DFT results

crystal; system; method; remark; quadrupole coupling C_Q of ¹⁷O [MHz]; field-gradient asymmetry η
reduced-density amorphous InGaZnO₄ (ρ = 5.24 g cm⁻³); "O atom (bonded to 1 In, 1 Ga and 1 Zn; 3.08 Å from the defect) at an O vacancy holding one H (charge -1; as H on metal; the missing O was bonded to 1 Ga and 2 Zn; nearest metals Zn at 1.6 Å, Ga at 1.7 Å, Zn at 2.1 Å, Zn at 2.8 Å and Zn at 3.7 Å)"; r2SCAN; "such values missed their lab check; a learned potential made the glass; it may ionize in a larger cell; metals trap two of the electrons, and in HSE06 such forms are almost never as stable as charge +1"; 4.33; 0.47